First-principles data

MS1 gives a Ni$_{3}$Si$_{4}$(010) slab (space group C2/m, monoclinic) (3.6 Å thick layer) (remark: doubtful: it includes the strain energy of another functional's geometry) an E$_{surf}$ of 1.7 J/m².

HSE06 predicts that a ScPdCuSn(110) slab (space group F$\bar{4}$3m, cubic) (4.5 Å thick layer) has a density of electronic states g(E) within roughly 0.2 eV on either side of the Fermi level of 0.350 states/eV per atom.

HISS predicts that a Ti$_{2}$Fe$_{3}$Pt$_{4}$(001) slab (space group C2/m, monoclinic) (7.7 Å thick layer) has a density of electronic states g(E) within roughly 0.2 eV on either side of the Fermi level of 0.335 states/eV per atom, a spin polarization near E$_{F}$ of -1.28 % and a largest local magnetic moment (spin contribution) of 3.574 μB.

HSE06 predicts that a neutral Se-site vacancy in CdHgZn$_{2}$Se$_{4}$ (space group P$\bar{4}$2m, tetragonal) (32-atom host supercell) has a calculated largest E$_{g}$ near the Fermi energy of 1.994 eV and a calculated E$_{LUMO}$ − E$_{HOMO}$ of 1.994 eV.